[PBEsol (partly with r²SCAN force constants) + T-matrix and Boltzmann transport] monoclinic hafnium(IV) oxide [#14], Fe_Hf, charge state -1, 5 unpaired electrons, free-carrier scattering neglected, defect concentration 1 × 10²⁰ cm⁻³, directionally averaged (remark: the same calculation in r2SCAN missed its lab check on dopants that give free carriers; the defect's scattering is probably a little low; leaves out scattering by the defect's spin or reorientation; the host's anharmonic force constants fit less well than usual): κ_ph at T = 200 K = 18.0 W m⁻¹ K⁻¹, κ_ph at T = 400 K = 8.76 W m⁻¹ K⁻¹, κ_ph at T = 600 K = 6.00 W m⁻¹ K⁻¹
[PBE0-D3(BJ) on r²SCAN+rVV10 geometries] a-SiOC (9 at.% C, H-free, Si42C10O64 supercell), reaction Si-O + HCl → Si-Cl + H-O of one molecule with one Si-O bond, scission of a representative 1.63 Å bond, with 4 O around the attacked silicon and 2 Si subtending 134° at the leaving oxygen (remark: not checked against measurements; the glass is a bond-switching model): energy of the unreacted molecule adjacent to the bond vs. the isolated molecule and guest-free glass = 0.94 eV
[scalar-relativistic r²SCAN] isolated system of one neutral nickel atom and one neutral lanthanum atom, lowest state found, impact parameter b = 0, vs. E_cm (remark: not checked against measurements): r_min at 300 eV = 0.857 angstrom, r_min at 1000 eV = 0.634 angstrom, r_min at 3000 eV = 0.4553 angstrom
[B2GP-PLYP-D3(BJ)//ωB97X-D3(BJ)] reaction CHF2CN(g) + e⁻ → CHFCN⁺(g) + F⁻(g) + e⁻, parent molecule: difluoroacetonitrile (remark: not checked against measurements): minimum energy thermochemically required for the reaction at 0 K = 10.91 eV
[r²SCAN-D4//ωB97X-D3(BJ)] the gas-phase dissociative electron attachment e⁻ + Ni(EtCp)(OH) → Ni(OH)⁻ + EtCp (remark: not checked against measurements; a ground state's spin is unsure): minimum energy thermochemically required for the reaction at 0 K = 2.46 eV
[r²SCAN on r²SCAN+rVV10 geometries] vacuum-separated Hf0.5Zr0.5O2 (001) slab containing 6 cation planes and constructed from the antipolar orthorhombic structure (space group Pbca), indices defined for lattice constants 10.0, 5.2, 5.1 Å, hafnium and zirconium occupying alternate planes, double-sided adsorption with 5 H2O per side in a 53 Å² cell (remark: the same calculation in r2SCAN+rVV10 missed its lab check): surface formation energy (mean of both faces, relative to the crystal and free H2O at 0 K) = -0.40 J m⁻², binding energy per adsorbed H2O relative to the pristine film (negative for favorable binding) = -1.492 eV
[LC-ωPBE-D3(BJ)/SMD//B3LYP-D4 with no outer waters] aqueous equilibrium [MoO3(OH)]⁻ + C2H4O3 ⇌ [MoO2(C2H2O3)(OH)(H2O)]⁻, ligand, in any protonation state: glycolate (remark: not checked against measurements, and ωB97M-V/SMD's mean absolute error on binding constants is 8.1 log units): log K at 25 °C = 1.5
[RPBE] Σ21 (111) twist grain boundary in fcc Ag (remark: not checked against measurements): work of separation (W_sep) = 0.95 J m⁻²
[RPBE//rev-vdW-DF2] the reaction CHCCHCO* → CHCCH* + CO* on Rh(111): energy barrier for the surface reaction from the adsorbed initial state = 0.49 eV, transition-state level on the energy profile, with the gas-phase reactant as zero = -2.11 eV
[LAK on r²SCAN geometries] non-crystalline Ga-Zn oxide of metal composition Ga:Zn = 1:5, Zn atom (neighbours O at 1.89, 1.98, 1.99 and 2.04 Å; nearest metal Zn at 2.90 Å; 3.47 Å from the defect) at interstitial H (charge 0; as H on metal; nearest metals Zn at 1.7 Å, Zn at 1.8 Å, Zn at 3.1 Å, Zn at 3.3 Å and Ga at 3.3 Å) (remark: a learned potential made the glass; the structure isn't a minimum in HSE06; the isotropic part lacks core polarization; this form is never the stable one in HSE06): contact hyperfine coupling to the Zn-67 nucleus = -9.6 MHz, smallest-magnitude principal value of the ⁶⁷Zn hyperfine tensor = -7.4 MHz, ⁶⁷Zn hyperfine coupling A_yy (intermediate-magnitude principal value) = -9.8 MHz, ⁶⁷Zn hyperfine tensor eigenvalue of greatest magnitude = -11.5 MHz
[r²SCAN + Landauer transport] Mn at the Σ7 (111) twist grain boundary in fcc Cu, substituting for Cu, 0.86 solute atoms per nm² (remark: this method missed its lab check on pure metals' clean boundaries; the solute changed the boundary's structure; the functionals differ widely on the added resistance; what a magnetic solute adds depends strongly on the functional; may not be converged): segregation-induced change in GB specific resistance = 0.010 fΩ m², ASR (area-specific resistance) = 0.114 fΩ m², average probability of electron reflection = 11.3 %, Landauer–Büttiker conductance per unit area = 0.9907 ×10¹⁵ S/m²
[RPBE ΔSCF on r²SCAN+rVV10 geometries] bare Ir(111) slab, surface Ir atom (bonded to 9 Ir, and to Hf of the adsorbate; level with the adsorbate-free surface's top heavy atom) beside intact adsorbed HfI4, adsorbed at an areal density of 0.98/nm² (remark: its lab check passed, but had no case like this; partly dissociated, with a bond stretched by over 18%; at best metastable, as a reacted form is lower): Ir 4f7/2 core-level binding energy (CLBE, Fermi-level reference, aligned to one measured peak) = 60.51 eV, Ir 4f7/2 BE shift from the substrate signal = -0.30 eV
[B2GP-PLYP-D3(BJ)//ωB97X-D3(BJ)] gas-phase DI channel e⁻ + MoOF → 2e⁻ + MoO⁺ + F (remark: not checked against measurements; a ground state's spin is unsure): minimum energy thermochemically required for the reaction at 0 K = 13.44 eV
[scalar-relativistic r²SCAN] isolated system of one neutral iridium atom and one neutral gold atom, lowest unrestricted SCF solution located: N↑ − N↓ at 0.45 Å separation = 2, N↑ − N↓ at 0.5 Å separation = 0.00, N↑ − N↓ at 0.8 Å separation = 2, N↑ − N↓ at 0.9 Å separation = 2, N↑ − N↓ at 1 Å separation = 2, N↑ − N↓ at 1.1 Å separation = 2
[optB88-vdW//rev-vdW-DF2] reaction Co(tmeda)(CH3)Cl* → Co(tmeda)Cl* + CH3* on Al/Co-terminated CoAl(110), tmeda: tetramethylethylenediamine (remark: the same calculation in rev-vdW-DF2 missed its lab check): energy barrier for the surface reaction from the adsorbed initial state = 0.04 eV
[DFT-HSE06] beta-Si3N4 [P63/m], Au on Si's site, charge 0, spin 1/2, about C1 symmetry, nucleus: Au with 4 N at 1.95 to 2.14 Å, part of the defect, 2.14 Å from the atom with the most spin (remark: transition-metal guests' couplings missed their lab check; the ground state is unsure; the orbital term is left out, and may be large): isotropic part of the ¹⁹⁷Au hyperfine tensor = -124 MHz, axial hyperfine constant b of the ¹⁹⁷Au nucleus (where A∥ = a + 2b) = 17.9 MHz